DFT results

compound	symmetry	case	theory	remark	result
ZnGeN2	R3m, rhombohedral	7.5 GPa	DFT (PBEsol)	-	lowest ω_opt(Γ) (< 0 if imaginary) 115.0 1/cm
Eu2CoB10	Pbam	-	PBE+U	-	formation energy -0.39 eV per atom
InGaSb2	Cm, monoclinic	atomic ordering with Cm symmetry	r2SCAN meta-GGA	-	formation energy -0.21 eV per atom
Pb2ZrSnO6	Amm2, orthorhombic	-	DFT (PBEsol)	-	longest center-to-vertex distance in the O coordination polyhedron 2.187 Å
L12 Pt3Fe	Pm-3m	-	MACE-MPA-0 (machine-learned potential)	not the ground state	B_0 248 GPa
Ga2AlN3	P3m1, trigonal	-3% [11-20] uniaxial strain, lateral dimensions fixed	PET-OMat-S (machine-learned potential)	-	strain-induced change in total energy 11.24 meV per atom; uniaxial tensile stress (negative in compression) -10.88 GPa
SrMgZnN2	P2/c, monoclinic	-	DFT (PBEsol)	doubtful: it includes the strain energy of another functional's geometry	formation energy -0.60 eV per atom
AlBNAs	R3m, rhombohedral	under biaxial strain of -2.25% in the (10-10) plane, other dimensions fixed	PET-OMat-S (machine-learned potential)	-	strain-induced change in total energy 15.00 meV per atom; average in-plane stress (tensile positive) -9.032 GPa
Hf2MoCN2	P3m1, trigonal	(0001) plane strained biaxially by -1%	PBE+rVV10L	-	average volume per atom 11.2 Å³/atom
Ga2AlPAs2	P3m1	-	DFT (PBEsol)	-	formation energy -0.39 eV per atom
As4P3I3	-	sheet, +1% biaxial strain in its plane	PET-OMAD-S+D3(BJ) (machine-learned potential)	-	strain-induced change in total energy 0.729 meV per atom; mean in-plane stress (σ_xx + σ_yy)/2 (negative in compression) 0.374 N/m
HfTaWC3	C2/c, monoclinic	-	DFT (PBE)	-	average volume per atom 11.3 Å³/atom